DFT results

| Compound | Space group | Method | Gap slope with pressure [meV/GPa] | Calculated gap slope with log volume [eV] | Calculated least direct gap slope with log volume [eV] | Log moment slope with log volume | Hydrostatic bulk modulus [GPa] |
|---|---|---|---|---|---|---|---|
| Sr₆Sn₂N | P3̄m1 | r²SCAN | 43.2 | -1.33 | 0.52 | 0.06 | 30.8 |